{"formula": "Zr2RuPtSb2", "sg": "I-42d, #122", "xc": "HSE", "computed Eg (direct) [eV]": 1.86, "computed E_gap with SO coupling [eV]": 1.59, "computed smallest same-k valence-to-conduction gap with SOC [eV]": 1.76}
{"formula": "Ba(SCN)Cl·H2O", "sg": "Pnma, #62", "xc": "HSE", "computed Eg (direct) [eV]": 6.21, "computed E_gap with SO coupling [eV]": 6.13}
{"formula": "BaGd2CuO5", "sg": "Pnma", "xc": "HSE", "computed Eg (direct) [eV]": 3.74}
{"formula": "Rb3PrPm2Te6", "sg": "C2/m, #12", "xc": "HSE", "remark": "4f levels left out", "computed Eg (direct) [eV]": 2.47, "computed E_gap with SO coupling [eV]": 1.62, "computed smallest same-k valence-to-conduction gap with SOC [eV]": 2.35}